Simulation summary

Compound & Symmetry & System & Functional & Remark & Result & measured \\
\hline
RhSn4Zn & I4/mcm & - & r2SCAN & - & EFG tensor eigenvalue V_zz for Rh -1.10 ×10²¹ V/m²; asymmetry parameter of the electric field gradient at Rh 0.00; EFG tensor eigenvalue V_zz for Zn -4.85 ×10²¹ V/m²; asymmetry parameter of the electric field gradient at Zn 0.00; magnitude of C_Q(Zn) 14.3 MHz; highest-frequency Zn NQR line 4.29 MHz & - \\
AuRh6Ti5 & Immm & - & r2SCAN & - & ε_2^inter(0.5 eV) 51; ε_2^inter(0.75 eV) 39; ε_2^inter(1 eV) 35; ε_2^inter(1.25 eV) 32; ε_2^inter(1.5 eV) 28; ε_2^inter(2 eV) 23 & - \\
Ba2S4Te & P2_1/m & - & r2SCAN+rVV10 & - & n-type DOS effective mass 0.81 mₑ; effective density of states in the conduction band at room temperature 1.8e+19 cm^-3; energy distance from the lowest conduction band to the next 0.29 eV; m_h 1.6 mₑ; hole density-of-states effective mass 3.0 mₑ; hole effective density of states (Nv) at room temperature 1.3e+20 cm^-3 & - \\
Br6CaLaRb & P-31c & - & r2SCAN+rVV10 & - & first-neighbor distance r(Ca–Br) 2.89 Å; first-neighbor distance r(La–Br) 2.94 Å; first-neighbor distance r(Rb–Br) 3.39 Å & - \\
Au4BaCa2La & R-3m & - & r2SCAN & - & per-atom electron population of the occupied Au(5d) states 9.8; occupied Au 5d band centre relative to E_F -4.69 eV & - \\
Au6Ga2Sn & C2/m & - & r2SCAN & - & L* value 89; a* value -1; yellowness (b*) 5; CIELAB chroma 5 & - \\
Cu2ZnSiTeSe3 & Cm & - & r2SCAN & - & elastic constant C11 117 GPa; elastic constant C12 32.5 GPa; elastic constant C13 54.3 GPa; elastic constant C22 110 GPa; elastic constant C23 54.6 GPa; elastic constant C33 91.9 GPa & - \\
Cr4Se8Sn & F-43m & - & r2SCAN & - & mean Bader effective charge Q_B of Cr 1.24 e; mean Bader effective charge Q_B of Sn 1.26 e; mean Bader effective charge Q_B of Se -0.78 e & - \\
Y2Mo3Ge4 & Pnma & - & r2SCAN & - & electronic density of states at the Fermi level N(E_F) 0.30 per eV per atom & - \\
Mo3Ga8 & C2/m & - & r2SCAN & - & volume-normalized absorption cross section of a small nanosphere in water (400–700 nm) 5.8 μm²/μm³; volume-normalized absorption cross section of a small nanosphere in water (700–1350 nm) 1.7 μm²/μm³ & - \\
PZr2 & Cmmm & - & r2SCAN & - & electronic density of states at the Fermi level N(E_F) 0.67 per eV per atom & - \\
NaCdMnCl5 & C2/c & - & r2SCAN+U+rVV10 & - & EFG tensor eigenvalue V_zz for Mn 1.60 ×10²¹ V/m²; asymmetry parameter of the electric field gradient at Mn 0.04; magnitude of C_Q(Mn) 12.8 MHz; highest-frequency Mn NQR line 3.83 MHz & - \\
CaO6Pt3 & Cmmm & - & r2SCAN & - & bulk modulus K 207 GPa & - \\
CrKO4Sr & Pnma & - & r2SCAN+U & - & per-atom electron population of the occupied K(3p) states 6.0; normalized first moment of the occupied K 3p projected density of states about the VBM -13.83 eV; per-atom electron population of the occupied Cr(3d) states 4.0; normalized first moment of the occupied Cr 3d projected density of states about the VBM -5.24 eV; per-atom electron population of the occupied O(2p) states 4.9; normalized first moment of the occupied O 2p projected density of states about the VBM -4.17 eV & - \\
AlNi2Si & P6_3/mmc & - & r2SCAN & - & plasma frequency 5.81 eV; rms electron group velocity at E_F 7.69 ×10⁵ m/s; interconnect figure of merit ρλ 11.4 ×10⁻¹⁶ Ω m²; smallest principal plasma frequency 4.56 eV; max. plasma freq. 6.34 eV; resistivity × MFP along the best axis 9.91 ×10⁻¹⁶ Ω m² & - \\
PS4V & P-1 & - & r2SCAN+rVV10 & - & mean Bader effective charge Q_B of V 1.51 e; mean Bader effective charge Q_B of P 1.58 e; mean Bader effective charge Q_B of S -0.77 e & - \\
BrI2Pd & Pmmn & - & r2SCAN+rVV10 & - & L* value 73; a* value 5; yellowness (b*) 11; CIELAB chroma 12 & - \\
CuInTi & P6_3/mmc & - & r2SCAN & - & average Bader volume of Ti 12.4 Å^3; average Bader volume of Cu 16.5 Å^3; average Bader volume of In 21.2 Å^3 & - \\
PRh5Sn & P4/mmm & - & r2SCAN & - & wavelength at the reflectance minimum 630 nm; R at the reflectance dip 53 % & - \\
CuHf2Ir & P4/mmm & - & r2SCAN & - & L* value 77; a* value -2; yellowness (b*) 11; CIELAB chroma 12 & - \\
Ba2PdP3 & P21/c & - & r2SCAN+rVV10 & - & electronic density of states at the Fermi level N(E_F) 0.40 per eV per atom & - \\
C16H12 & P2_1/c & - & HSE06 & - & theoretical band gap E_g 3.42 eV & - \\
Cs3La3CeS8 & R-3m & - & r2SCAN+rVV10 & - & n-type DOS effective mass 27 mₑ; effective density of states in the conduction band at room temperature 3.6e+21 cm^-3; energy distance from the lowest conduction band to the next 0.15 eV; m_h 1.6 mₑ; hole density-of-states effective mass 3.2 mₑ; hole effective density of states (Nv) at room temperature 1.5e+20 cm^-3 & - \\
AlCrFe & I4mm & - & r2SCAN & With all its spins parallel, the crystal lies 131 meV per spin above this order in r2SCAN, which is far less than in the model. So its spins don't follow the model, and none of these values can be relied on & ⟨μ_spin(Cr)⟩ including induced moments 2.59 μB; ⟨μ_spin(Fe)⟩ including induced moments 1.59 μB & - \\
Sc5PdPt4 & P4/mmm & - & r2SCAN & - & ρλ figure of merit along the worst transport axis 10.3 ×10⁻¹⁶ Ω m² & - \\
Ir2SrZn3 & Cmcm & 193Ir Mössbauer spectrum & r2SCAN & - & Ir isomer shift δ (vs. Ir metal) -0.04 mm/s & - \\
Ba5In2 & Ibam & - & r2SCAN & - & G 10.1 GPa; modulus of elasticity 25.0 GPa; Poisson's ratio (μ) 0.23; density 4.72 g/cm3; bulk modulus of elasticity 15.5 GPa; universal elastic anisotropy index 0.07 & - \\
ScCu6Au6 & Immm & - & r2SCAN & - & average imaginary part of the interband relative permittivity (800–2500 nm) 52 & - \\
AsClCu2O4 & P2_1/m & - & r2SCAN+U & - & theoretical band gap E_g 1.69 eV & - \\
fluorite CdF2 & Fm-3m & - & r2SCAN & - & bulk modulus K 113 GPa & bulk modulus 106 GPa \\
FeGaMn & I4mm & - & r2SCAN & - & normalized volume derivative of the magnetic moment, (V/M)(dM/dV) 0.81; bulk modulus of elasticity 106 GPa & - \\
Au2F8Zn & P4/mcc & - & r2SCAN & - & theoretical minimum direct band gap 2.15 eV; theoretical energy gap including spin-orbit interaction 2.07 eV & - \\